Within DFT (LDA), Se4I4Br3Cl (P1) (remark: doubtful: it includes the strain energy of another functional's geometry) is found to have an E_mix (ref. SeICl and SeIBr, both P1) of 3.693 meV atom⁻¹.